ωB97X-D3(BJ) run on gaseous Ga(NMe2)2⁻, singlet, anion of: bis(dimethylamido)gallium finished: centre-to-ligand Ga–N distance = 1.967 Å, N–Ga–N interatomic angle = 97 °
B3LYP-D4/C-PCM run on intermediate in the aqueous cleavage of the Ga-N bond of Ga(OH)2(H2O)-NHGa(OH)2(H2O) (a cluster model of GaN) by NH2OH (by its O), 3 further explicit waters, etchant at 1 mol/L, a path on which the metal first binds the new group; at this point: with the bond whole and a new group other than water on the metal finished: Ga(central)–N(leaving) bond length = 1.984 Å